Computed values

dimerized Si(100)-(2×1) with one terminal Si-F bond per dimer atom, etch step (*Si)2(*SiF)Si• + HCl(g) → (*Si)2(*SiF)SiCl + H(g) (the dangling bond taking Cl from HCl), 1.18 nm² cell
functional: HSE06-D3(BJ)//r2SCAN+rVV10 with a ωB97M-V cluster correction
remark: r2SCAN+rVV10 missed its lab check on barriers; semilocal DFT tends to lower or remove radicals' barriers
forward barrier from the adsorbed state: 1.14 eV
ETS (relative to separated reactants): 0.86 eV
backward barrier from the surface-bound products: 0.49 eV
overall barrier height (greatest energy of any state above any preceding one, desorption steps included): 1.14 eV